Simulation summary

Compound  Symmetry  Case  Functional  Remark  Ionization energy [eV]
Br₂FY  -  neutral vacant Y site (VY) in a sheet, supercell size: 36 atoms  HSE12s  doubtful: the run may have ended in a false, metastable or unconverged electronic or spin state  7.9
Se₆Ti₂Zr  -  2D sheet  DFT (r2SCAN)  -  5.6
K2CaBr4  C2/m  (100) surface, 18.3 Å film  N12-SX  -  6.6
lead dioxide (PbO₂)  Pnnm  (001) facet, film thickness 8.5 Å  DFT (r2SCAN)  -  6.8
ordered Mg₀.₅Cd₀.₅I₂  P2/m  2D sheet, layer count 2  HSE06+D3  -  7.0
BeHgTe₃Zn(010)  Imm2  film thickness 4.3 Å  DFT (r2SCAN)  -  5.2
CGe₂Si₅(010)  Cm  film thickness 7.3 Å  HSEsol  -  5.1
BaCdS₂(001)  Pnma  film thickness 13.8 Å  DFT (PBEsol)  -  5.8
In₃N₂P(100)  Imm2  film thickness 7.4 Å  DFT (r2SCAN)  -  5.3
Ca3Ir2Ge4  C2/m  (010) surface, 6.4 Å film  r2SCAN+SOC  -  3.9
MoSSe₃W  -  neutral vacant Se site (VSe) (site 2 of 3) in a sheet, supercell size: 36 atoms  DFT (LDA)  doubtful  5.8
tellurium trioxide (TeO₃)  -  2D sheet  HLE17  -  11.3
Pt₄S₂Se₃Te₃  -  2D sheet  HSE06+D3(BJ)  doubtful  4.5
HgSe₂Sn  R3m  2D sheet, layer count 2  hybrid DFT (HSE06)  doubtful  4.4
lutetium oxyselenide (Lu₂O₂Se)  P6₃/mmc  (112̄0) facet, film thickness 5.6 Å  r2SCAN+D3(BJ)  -  5.2
Br₂ClCr  C2/m  2D sheet, layer number N = 1  r2SCAN+rVV10  -  7.1
Ca3STe2  P-3m1  (11-20) surface, 4.3 Å film  hybrid DFT (HSE06)  -  5.3
Ba2MgF6  -  (100) film, about 8 Å thick (on the ordered crystal's own axes)  hybrid DFT (HSE06)  -  8.7
PtS₂Se₂Sn  -  neutral vacant Se site (VSe) (next to 1 Pt and 2 Sn) in a sheet, supercell size: 36 atoms  hybrid DFT (HSE06)  doubtful  6.1
Cl₆NaRb₂Rh(101̄0)  P3̄m1  film thickness 18.0 Å  DFT (LDA)  -  5.4
EuGeLi₂S₄(100)  I4̄2m  film thickness 13.0 Å  HISS  -  6.5
barium yttrium tantalate (Ba₂YTaO₆)  I4/m  (100) facet, film thickness 8.9 Å  DFT (r2SCAN)  -  5.8
PtS₂SnTe₂(110)  Imm2  film thickness 10.8 Å  WC  -  5.1
K2PdS2  Pbam  (100) surface, 6.8 Å film  hybrid DFT (HSE06)  -  3.3
InGa2As2Sb  Imm2  (100) surface, 6.3 Å film  DFT (LDA)  -  4.9
SnSe2  -  sheet  DFT (LDA)  -  6.1
CdHgMgS₃  -  (010) thin film, ~8 Å thick ({100} of the parent tetragonal lattice), outermost S replaced by Se  WC  -  5.5
RuPS  P21/c  (001) surface, 10.8 Å film  DFT (r2SCAN)  -  5.3
potassium chromium disulfide (KCrS₂)  P3̄m1  (101̄0) facet, film thickness 12.4 Å  r2SCAN+SOC  -  4.1
BeTe₂Zn(010)  Pna2₁  film thickness 4.1 Å  PBEsol+U  -  5.9
beryllium diphosphide (BeP₂)  P2₁/c  (001) facet, film thickness 6.9 Å  DFT (PBEsol)  -  5.2
Pt₃S₂Se₂Te₂(010)  Cm  film thickness 3.8 Å  hybrid DFT (HSE06)  -  5.8